Calculated properties

We ran rev-vdW-DF2 on Al(acac)Cl adsorbed on Al/Co-terminated CoAl(110) (acac: acetylacetonate) (remark: the program warned about an electronic state) and found that its shortest Al-Co distance (adsorbate Al, surface Co) is 2.39 Å, its shortest aluminum-aluminum bond from adsorbate to surface is 2.69 Å, its shortest C-Co distance (adsorbate C, surface Co) is 2.06 Å, its shortest O-Al distance (adsorbate O, surface Al) is 1.89 Å, its shortest C-Al distance (adsorbate C, surface Al) is 2.50 Å and its longest C-C bond length in the adsorbate is 1.52 Å. We ran rev-vdW-DF2 on AlMe3 adsorbed on bare Co(0001) (coverage 1.19 per nm², reacted: split into AlCH3 (on Co) and 2 × CH3 (on Co), 2 Al-C bonds opened) and found that its shortest adsorbate–surface Al–Co distance is 2.41 Å.